Simulation summary

Task: estimate the RPBE on r2SCAN geometries result for V on Nb's site in amorphous Ni60Nb40 (mean over sites) (remark: not checked against measurements; a learned potential made the glass; only 2 sites gave a value; sites were chosen for an easy hop of the host's atom).
Answer: attractive interaction energy with a neighbouring Nb vacancy (negative if repulsive) -0.08 eV and energy barrier for hopping into an adjacent Nb vacancy 0.81 eV

Q: What does r2SCAN meta-GGA give for Ta_Nb in a-Ni₆₀Nb₄₀ (avg. over sites) (remark: not checked against measurements; a learned potential made the glass; only 2 sites gave a value; sites were chosen for an easy hop of the host's atom)?
A: The attractive interaction energy with a neighbouring Nb vacancy (negative if repulsive) is -0.01 eV and the energy barrier for hopping into an adjacent Nb vacancy is 0.92 eV.